Cr<sub>2</sub>SnO<sub>5</sub> (space group Cmc2<sub>1</sub>, #36) / PBE+U / lattice constant a 14.45 Å / lattice constant b 5.726 Å / lattice constant c 5.224 Å
AuO<sub>2</sub> (space group Cmcm, #63) / PBE+D3(BJ) (remark: doubtful) / lattice constant a 3.083 Å / lattice constant b 10.60 Å / lattice constant c 5.006 Å / mean distance to the nearest neighbour 2.019 Å / shortest distance from Au to its first shell of neighbours 2.017 Å / longest distance from Au to its first shell of neighbours 2.024 Å